Calculated properties

Compound	Symmetry	Theory	Remark	Result
V8RbO16	P-1	PBE+U	-	length of lattice vector a 6.116 Å; unit-cell parameter b 7.227 Å; c 7.268 Å
Pd3Nb4P8	P-4m2	PET-OMat-S (machine-learned potential)	without LO-TO splitting	highest Γ-point phonon frequency 347 cm-1